formula	space group	system	theory	remark	calculated Eg^dir [eV]
Ca3WO6	P21/c	+1.5% biaxial strain in the (100) plane, other dimensions held	optB88-vdW	-	3.387
Ga2Al2P3Sb	R3m	-	PBEsol	doubtful: the gap is so narrow that the bands may be crossed or inverted	0.047